Calculated properties

[r²SCAN] (100)-oriented Cu8Se surface [I4/mmm], 7.8 Å film (remark: doubtful: the cells may differ in a second way, such as a distortion that only some of them made, so their differences needn't come from the stated change): vacuum work function = 4.89 eV
[r2SCAN+SOC] Sr2TiAlO6 [Fm-3m], yttrium on the strontium site, 1 in 8 (remark: doubtful: it includes the strain energy of another functional's geometry): energy of substitution = -3.11 eV
[BLYP] Cu4Pd2AuSn [Amm2] (remark: doubtful: it includes the strain energy of another functional's geometry): E_form = -0.05 eV/atom
[HSE] (100)-oriented NbMo surface [P4/nmm], 9.0 Å film (remark: doubtful): N(E) within ~0.2 eV of EF = 0.717 states/eV per atom
[HSE] (100)-oriented CoNi3Cu2 surface [Pmn2_1], 7.4 Å film (remark: doubtful: it includes the strain energy of another functional's geometry): surface energy σ = 1.76 J m-2
[PBEsol+DMFT] full-Heusler MnFe2Si, zinc on the manganese site, 25% Zn: highest long-lived on-site d-electron moment in the paramagnetic (PM) phase = 2.458 μ_B, max. instantaneous d moment = 2.855 μ_B
[HSEsol] Cu2Sb2SeSTe2 [P2/m] (remark: doubtful: it includes the strain energy of another functional's geometry): E_mix (ref. CuSbSeTe and CuSbSTe, both R-3m) = 0.393 meV atom⁻¹
[DFT-LDA] Ca5As4P4 [C2/m]: B0 = 55 GPa
[HSE] (110)-oriented Co3Cu2Al8 surface [Cmmm], 6.5 Å film (remark: doubtful: it includes the strain energy of another functional's geometry): surface energy σ = 1.51 J m-2
[HSE] Cu14ZnSn [Amm2], neutral Cu vacancy (site 5 of 7), 48-atom cell, from the pure elements (remark: doubtful: it includes the strain energy of another functional's geometry): formation enthalpy = 1.11 eV
[HSE] Mg2HgZn2Se5 [Cm], neutral zinc vacancy defect (site 1 of 2), 30-atom cell: computed widest band gap in the vicinity of the Fermi level = 1.347 eV, computed electronic gap between occupied and empty levels = 0.000 eV, net spin magnetic moment per cell = 2 μ_B, max. atomic spin moment ms = 0.357 μ_B
[HSE] (010)-oriented InAl4As2Sb3 surface [Cm], 8.5 Å film: E_vac − E_VBM = 5.39 eV
[r2SCAN+rVV10] Mo4SSe5Te2 [P1], neutral molybdenum vacancy defect (site 2 of 4), 24-atom cell: mean outward relaxation of the nearest neighbours around the defect = -0.002 angstrom, greatest distance moved by any host atom = 0.379 angstrom
[r²SCAN] Pd4P [I41/a], (110) surface, 5.4 Å film: vacuum work function = 4.61 eV
[HSE] (11-20)-oriented SnGe4S4Te surface [R3m], 5.8 Å film (remark: doubtful: it includes the strain energy of another functional's geometry): surface energy σ = 0.21 J m-2
[HISS] MgHg4Te5 [R3m]: computed band gap Eg = 0.55 eV
[r²SCAN] (100)-oriented VRh2Pt surface [Ama2], 8.6 Å film: N(E) within ~0.2 eV of EF = 1.065 states/eV per atom
[r²SCAN] MgZrRuRh [F-43m], (110) surface, 4.5 Å film: average nearest-neighbour interatomic distance = 2.600 angstrom, vertical distance between the film's topmost and bottommost nuclei = 2.698 angstrom, closest atom–atom distance = 2.543 angstrom
[r2SCAN+rVV10] (010)-oriented Sc2Ni2Zn surface [Immm], 7.7 Å film: surface energy σ = 2.07 J m-2
[SevenNet-0 (machine-learned potential)] Nb6O [C2/m], nitrogen on the oxygen site, 1 in 4: energy of substitution = 0.20 eV
[HSE] Al6C3N2 [R-3m], manganese on the aluminum site (next to 1 C and 3 N), 1 in 24: computed widest band gap in the vicinity of the Fermi level = 0.566 eV, computed electronic gap between occupied and empty levels = 0.000 eV, net spin magnetic moment per cell = 4 μ_B, max. atomic spin moment ms = 4.185 μ_B
[GGA-PBEsol] Cs2ScCl5 [P4/mmm], zirconium on the scandium site, 1 in 4: energy of substitution = 1.93 eV
[DFT-LDA] CuRh2O4 [I4_1/amd], selenium on the oxygen site, 1 in 16: N(E) within ~0.4 eV of EF = 0.872 states/eV per atom, net spin magnetic moment per cell = 0.002 μ_B, max. atomic spin moment ms = 0.001 μ_B
[GGA-PBEsol] Ti2Au2C [R-3m], (11-20) surface, 10.6 Å film: vacuum work function = 3.91 eV
[GGA-PBEsol] Y6PSb5 [C2/m]: V/N = 27.5 Å³ per atom
[r²SCAN] CuIn2AsTe2 [I-4m2], neutral tellurium antisite on the arsenic site, 30-atom cell, from the pure elements: formation enthalpy = 0.58 eV
[HSE] SrPb2O2Cl2 [C2/m], isolated sheet, 1 layer: electron affinity χ = 2.69 eV
[r2SCAN+rVV10] Ti4Mo [I4/m], (100) surface, 10.7 Å film: N(E) within ~0.2 eV of EF = 1.484 states/eV per atom
[r²SCAN] AgHg2TlS4 [I-42m], aluminum on the mercury site, 1 in 8: a = 5.905 angstrom, c-axis lattice parameter = 11.76 angstrom, average of the 4 shortest interatomic distances from the doping site = 2.289 angstrom, volume change per atom = -0.961 %
[GGA-PBEsol] Ti4Al5 [I4/mmm], neutral Ti-on-Al antisite (next to 8 Al and 4 Ti), 27-atom cell: N(E) within ~0.4 eV of EF = 0.858 states/eV per atom
[mBEEF] ZrBrCl [P2_1/m] (remark: doubtful): conduction-band effective mass = 0.73 m_0
[r²SCAN] Zn3Se2Te [P31m]: E_form = -0.73 eV/atom